Simulation summary

We ran r²SCAN+rVV10 on Pca2_1 HfO2:(Gd,Si) with 12.5% Gd and 6.25% Si on the cation sublattice and 3.12% charge-compensating V_O on the O sublattice (stress-free, one quasi-random Hf26Gd4Si2O62 cell) (remark: the polar phase is strongly distorted) and found that its effective coordination number around Gd is 6.8, its mean bond distance of Gd to its bonded neighbours is 2.317 Å, its effective coordination number around Hf is 6.2, its mean bond distance of Hf to its bonded neighbours is 2.113 Å, its effective coordination number around Si is 4.0 and its mean bond distance of Si to its bonded neighbours is 1.661 Å.

When polar orthorhombic (Pca21) ZrO2 with Gd on 6.25% of the cation sites and compensating vacancies on 1.56% of the O sites (clamped to the polar phase's (111) plane at +1% biaxial strain, in its own lowest orientation, one quasi-random Zr30Gd2O63 cell) is calculated with r²SCAN+rVV10, the effective coordination number around Gd is 6.9, the mean bond distance of Gd to its bonded neighbours is 2.331 Å, the effective coordination number around Zr is 6.6, the mean bond distance of Zr to its bonded neighbours is 2.149 Å, the effective coordination number around O is 3.3 and the mean bond distance of O to its bonded neighbours is 2.155 Å.

We ran r²SCAN+rVV10 on Gd-Nb co-doped m-HfO2 (P21/c), 12.5 cat% Gd and 12.5 cat% Nb (stress-free, one quasi-random Hf24Gd4Nb4O64 cell) and found that its effective coordination number around Gd is 6.7, its mean bond distance of Gd to its bonded neighbours is 2.271 Å, its effective coordination number around Hf is 6.7, its mean bond distance of Hf to its bonded neighbours is 2.130 Å, its effective coordination number around Nb is 6.3 and its mean bond distance of Nb to its bonded neighbours is 2.041 Å.

We ran r²SCAN+rVV10 on Pca2₁ HfO2 with 6.25% Gd on cation sites, compensated by vacancies on 1.56% of O sites ((001) film at +3% biaxial strain, one quasi-random Hf30Gd2O63 cell) and found that its effective coordination number around Gd is 6.4, its mean bond distance of Gd to its bonded neighbours is 2.318 Å, its effective coordination number around Hf is 6.3, its mean bond distance of Hf to its bonded neighbours is 2.138 Å, its effective coordination number around O is 3.2 and its mean bond distance of O to its bonded neighbours is 2.145 Å.

When polar orthorhombic (Pca21) Hf0.5Zr0.5O2 with Gd on 6.25% of the cation sites and compensating vacancies on 1.56% of the O sites (clamped to the polar phase's (001) plane at +1% biaxial strain, in its own lowest orientation, one quasi-random Hf15Zr15Gd2O63 cell) is calculated with r²SCAN+rVV10, the effective coordination number around Gd is 6.4, the mean bond distance of Gd to its bonded neighbours is 2.298 Å, the effective coordination number around Hf is 6.7, the mean bond distance of Hf to its bonded neighbours is 2.135 Å, the effective coordination number around Zr is 6.5 and the mean bond distance of Zr to its bonded neighbours is 2.144 Å.

When Gd-Ta co-doped m-HfO2 (P21/c), 6.25 cat% Gd and 6.25 cat% Ta (stress-free, one quasi-random Hf28Gd2Ta2O64 cell) is calculated with r²SCAN+rVV10, the effective coordination number around Gd is 6.8, the mean bond distance of Gd to its bonded neighbours is 2.274 Å, the effective coordination number around Hf is 6.7, the mean bond distance of Hf to its bonded neighbours is 2.127 Å, the effective coordination number around Ta is 6.6 and the mean bond distance of Ta to its bonded neighbours is 2.044 Å.

When Pca2_1 Hf0.5Zr0.5O2:(Gd,Ga) with 6.25% Gd and 6.25% Ga on the cation sublattice and 3.12% charge-compensating V_O on the O sublattice (stress-free, one quasi-random Hf14Zr14Gd2Ga2O62 cell) is calculated with r²SCAN+rVV10, the effective coordination number around Gd is 6.8, the mean bond distance of Gd to its bonded neighbours is 2.311 Å, the effective coordination number around Hf is 6.5, the mean bond distance of Hf to its bonded neighbours is 2.123 Å, the effective coordination number around Zr is 6.6 and the mean bond distance of Zr to its bonded neighbours is 2.137 Å.

We ran r²SCAN+rVV10 on antipolar orthorhombic (Pbca) HfO2 with Gd on 12.5% of the cation sites and Ta on 12.5% of the cation sites (stress-free, one quasi-random Hf24Gd4Ta4O64 cell) and found that its effective coordination number around Gd is 6.8, its mean bond distance of Gd to its bonded neighbours is 2.282 Å, its effective coordination number around Hf is 6.8, its mean bond distance of Hf to its bonded neighbours is 2.137 Å, its effective coordination number around Ta is 6.6 and its mean bond distance of Ta to its bonded neighbours is 2.047 Å.

When polar orthorhombic (Pca21) Hf0.5Zr0.5O2 with Gd on 6.25% of the cation sites, Ce on 3.12% of the cation sites and compensating vacancies on 1.56% of the O sites (stress-free, one quasi-random Zr15Hf14Gd2CeO63 cell) is calculated with r²SCAN+rVV10, the effective coordination number around Gd is 6.9, the mean bond distance of Gd to its bonded neighbours is 2.312 Å, the effective coordination number around Hf is 6.7, the mean bond distance of Hf to its bonded neighbours is 2.131 Å, the effective coordination number around Zr is 6.6 and the mean bond distance of Zr to its bonded neighbours is 2.144 Å.